We ran DFT-PBEsol on a neutral Sc-on-In antisite in Sc2InAlN4 [R-3m] (32-atom cell, from the pure elements) and found that its formation enthalpy is -4.66 eV.
When a neutral vacant N site (Va(N)) (next to 4 Ti and 2 Zr) in ZrTiN2 [P4/mmm] (referenced to the elemental phases, 32 atoms per supercell, biaxial ε_∥ = +1.5% in (001)) is calculated with SevenNet-0 (machine-learned potential), the formation enthalpy is 2.51 eV.